Computed values

r2SCAN run on Sc3ZrPt2 (Pmc21) finished: Re(ε) at 633 nm = 2.0, imaginary dielectric function ε2(633 nm) = 19
r2SCAN run on MoCr2Si6 (C222) finished: ΔHf = -0.29 eV/atom
r2SCAN run on Sc6SiS5 (C2/m) finished: imaginary dielectric function ε2 (interband only) at 0.5 eV = 33, imaginary dielectric function ε2 (interband only) at 0.75 eV = 9.0, imaginary dielectric function ε2 (interband only) at 1 eV = 3.7, imaginary dielectric function ε2 (interband only) at 1.25 eV = 2.3, imaginary dielectric function ε2 (interband only) at 1.5 eV = 1.8, imaginary dielectric function ε2 (interband only) at 2 eV = 3.6
r2SCAN run on HgNp(PO4)2 (C2/m) finished: volume = 15.6 Å³/atom
r²SCAN+rVV10 shifted to the HSE06 gap run on NaCa2Al4(CO3)4(OH)8Cl (P4/nmm) finished: long-wavelength refractive index = 1.58, optical dielectric constant = 2.51, n at 589 nm = 1.60, Δn(λ → ∞) = 0.036, refractive-index anisotropy at 589 nm = 0.037, Abbe number Vd = 71 [observed: refractive index = 1.599 (tunisite, at 589 nm, along c)]
r²SCAN+rVV10 run on TiIrSe4 (C2/m) finished: incompressibility = 41 GPa
r²SCAN + spin-orbit coupling run on ZrGeTeSe3 (Cmc2_1) finished: valence-band spin splitting Δv = 120 meV, valence-band spin-splitting coefficient α = 1.3 eV Å, SOC-induced conduction-band spin splitting = 0.00 meV
r²SCAN+rVV10 run on Cs5TcO4F2 (Amm2) finished: mh* (∥ a) = 9.4 m_0
r2SCAN run on Sc2HfRu3Ge3 (Amm2) finished: germanium 4s occupation number per atom = 1.3, centre of gravity of the occupied Ge 4s states with respect to the Fermi energy = -9.55 eV, germanium 4p occupation number per atom = 3.0, centre of gravity of the occupied Ge 4p states with respect to the Fermi energy = -3.50 eV
r2SCAN run on Sc2MgTi (P4/mmm) finished: imaginary dielectric function ε2 (interband only) at 3 eV = 10, imaginary dielectric function ε2 (interband only) at 5 eV = 4.2
r2SCAN run on Y2RuZn16 (R3m) finished: CIELAB lightness = 82, CIELAB a* (+ red, − green) = 0.00, b* = 4, CIELAB chroma = 4
r²SCAN+rVV10 run on C8H8N2O4S2 (P2_1/c) finished: carbon 2p occupation number per atom = 2.3, occupied C 2p band centre relative to the VBM = -6.13 eV, hydrogen 1s occupation number per atom = 0.6, occupied H 1s band centre relative to the VBM = -5.62 eV, oxygen 2p occupation number per atom = 4.4, occupied O 2p band centre relative to the VBM = -4.47 eV